Computed values

cubic ordered MoCoSi0.25Ge0.75 (P-43m) / PET-OMat-S (machine-learned potential) / energy of formation -0.09 eV/atom
trigonal SnPt4S7Se3 (P3m1) / rev-vdW-DF2 / volume 19.8 Å³/atom
orthorhombic yttrium tantalate (YTaO4) (Cmc21), +1.5% uniaxial strain along [001] / r2SCAN / mean electron mass 1.54 m_e
hexagonal Ta6FeBi2 intermetallic (P-62m), on the lattice of Zr6FeBi2 / r2SCAN / density of states within about 0.2 eV of the Fermi level 1.167 states/eV per atom
cubic MnZn12 intermetallic (Im-3) / r2SCAN+rVV10 / density of states within about 0.4 eV of the Fermi level 0.355 states/eV per atom / spin polarisation near the Fermi level -10.19 % / largest spin moment on one atom 3.560 μB
PdNi2BiIn6 (Pm) / SevenNet-0 (machine-learned potential) / volume 22.1 Å³/atom
AuCuZn4 (C2/m) / r2SCAN / volume 14.0 Å³/atom
monoclinic Y4CNS2 (P2/m), +1.6% biaxial strain in the (001) plane, other dimensions held / LDA / density of states within about 0.2 eV of the Fermi level 0.228 states/eV per atom